Mg3ZnO4 (space group Pm-3m), +1.2% shear strain between [001] and [110] by PBE → minimum optical phonon frequency ω$_{min}$ at the Γ point (imaginary modes negative) 177.4 1/cm, average ε$_∞$ 3.725
MgZn$_2$In$_2$O$_6$ (space group R3m), +1.6% isotropic strain within the (0001) plane by MACE-MPA-0+D3(BJ) (machine-learned potential) → elastic strain energy 5.537 meV atom⁻¹, half-trace of the in-plane stress tensor (compression negative) 4.131 GPa
CeNi$_4$Si (space group Cmmm), +1.5% isotropic strain within the (001) plane by PBE (remark: doubtful) → density of states within about 0.2 eV of the Fermi energy 1.091 states/eV per atom
Sn$_4$S$_3$Se (space group Cmmm), +0.75% isotropic strain within the (001) plane by MACE-MPA-0 (machine-learned potential) → elastic strain energy 0.721 meV atom⁻¹, half-trace of the in-plane stress tensor (compression negative) 0.595 GPa